{"compound": "H diffusion along the coincidence interface of Ru(0001) with O-terminated α-quartz SiO2(0001)", "system": "matched at 13:4 surface cells, rotated by 13.9°, SiO2 strained by -0.9% and -0.9%", "method": "r²SCAN", "remark": "this method missed its lab check; an idealized interface", "energy of substitutional H relative to the lowest-energy H configuration there [eV]": 1.25}
{"compound": "H hopping along the Ir/TiN coincidence interface (Ir(111) ∥ TiN(111), Ti-terminated)", "system": "matched at 16:13 surface cells, rotated by 13.9°, TiN strained by 0.8% and 0.8%", "method": "GGA-PBEsol", "remark": "the same calculation in r2SCAN missed its lab check; an idealized interface", "energy of substitutional H relative to the lowest-energy H configuration there [eV]": 1.10, "energy difference between interstitial H and the most stable state of H there [eV]": 0.00}
{"compound": "hydrogen diffusion along the Σ5 (210)[001] symmetric tilt grain boundary in fcc copper", "method": "GGA-PBEsol", "remark": "the same calculation in r2SCAN missed its lab check", "energy of substitutional H relative to the lowest-energy H configuration there [eV]": 0.31, "energy difference between interstitial H and the most stable state of H there [eV]": 0.00}
{"compound": "diffusion of H in bulk bcc W", "method": "RPBE", "remark": "the same calculation in r2SCAN missed its lab check", "energy of substitutional H relative to the lowest-energy H configuration there [eV]": 2.00, "energy difference between interstitial H and the most stable state of H there [eV]": 0.00}